Calculated properties

compound	symmetry	method	imaginary part of the dielectric constant due to interband transitions at 3 eV	imaginary part of the dielectric constant due to interband transitions at 5 eV
AgCu$_{2}$Y$_{3}$	P4/mmm	DFT-r2SCAN	5.9	7.3